First-principles data

Within RPBE on r2SCAN geometries, dissolved Be in Ni2Si (space group Pnma) (rich limits set by the pure elements or spontaneous vacancies, ignoring other compounds) (remark: the same calculation in r2SCAN missed its lab check) is found to have an equilibrium Ea for Ni-vacancy-assisted diffusion from the ground-state site, Ni-rich of 4.02 eV and an activation energy for Ni-vacancy-mediated diffusion at equilibrium under Si-rich conditions, referenced to the most stable site of 1.22 eV.

Within r²SCAN, W impurity in NiSi2 (nickel disilicide) (space group Fm-3m) (element-rich limits at μi = μi(pure element) or where a vacancy formation energy reaches zero, other compounds neglected) (remark: this method missed its lab check) is found to have an equilibrium Ea for Ni-vacancy-assisted diffusion from the ground-state site, Ni-rich of 5.54 eV and an activation energy for Ni-vacancy-mediated diffusion at equilibrium under Si-rich conditions, referenced to the most stable site of 4.96 eV.